First-principles data

* V_O + NH complex near the a-Al2O3/a-InGaZnO4 interface, within non-crystalline InGaZnO4, 6.4 Å from interface no. 1: HSE06 (remark: one site in one model; not checked against measurements) binding energy (positive if bound) relative to a free NH radical (charge +1 before and after) 2.26 eV, binding energy (positive if bound) relative to a free NH radical (charge 0 before and after) 3.51 eV
* V_O–NH complex near the a-SiO2/a-InGaZnO4 interface (model 2), within non-crystalline InGaZnO4, 3.2 Å from interface no. 1: HSE06 (remark: one site in one model; the passivant doesn't stay bonded at the defect; includes a wider rearrangement of the stack; not checked against measurements) binding energy (positive if bound) relative to a free NH radical (charge +1 before and after) 4.07 eV